Calculated properties

r2SCAN meta-GGA predicts that interstitial H near the interface of Al2SiO5 on GaN(0001) (5.0 Å into the amorphous Al2SiO5 from interface 1, the Ga face, (0001), of GaN against Al2SiO5, bonded to 1 O at charge +1, bonded to 1 Si at charge -1) (remark: one site in one model; one charge is only metastable; the same calculation in HSE06 missed its lab check) has a +1/-1 trap level above the GaN valence band edge of 2.58 eV.

r2SCAN meta-GGA gives Zn on Ga's site near the interface of Al2O3 on GaN(0001) (3.4 Å into the GaN from interface 1, the Ga face, (0001), of GaN against Al2O3) (remark: one site in one model; the same calculation in HSE06 missed its lab check) a 0/-1 trap level above the GaN valence band edge of 0.21 eV.

HSE06 hybrid DFT gives V_N near the interfaces of Si3N4 on polar-terminated GaN (at a depth of 1.4 Å in GaN, measured from interface 1 between its Ga face (0001) and Si3N4) (remark: one site in one model; this method missed its lab check) a +3/+1 trap level above the GaN valence band edge of 0.44 eV.

HISS gives Fe on Ga's site with added H near the interface of SiO2 on the polar faces of GaN (3.2 Å into the GaN from interface 1, the Ga face, (0001), of GaN against SiO2) (remark: one site in one model; its depth differs with its charge; not checked against measurements) a +1/0 trap level above the GaN valence band edge of 1.22 eV and a 0/-1 trap level above the GaN valence band edge of 3.82 eV.